[r2SCAN+D3(BJ)] AlInN2 (space group Pmc2_1) (remark: doubtful: it includes the strain energy of another functional's geometry): energy of mixing from InN and AlN in the P63mc structure = 39.51 meV/atom